Compound; Space group; Theory; Mean Bader charge (Zr) [e]; Mean Bader charge (In) [e]
InZrIr2; Pmmm; r²SCAN; 1.80; 0.71